We ran HSE06 on RuTi2B2(100) (P4/mbm) (film thickness 8.7 Å) (remark: doubtful: it includes the strain energy of another functional's geometry) and found that its surface energy γ is 4.00 J m⁻².
When ordered Hf0.6Zr0.4C(110) (I4/mmm) (film thickness 4.6 Å) is calculated with SevenNet-0 (machine-learned potential), the surface energy γ is 1.68 J m⁻².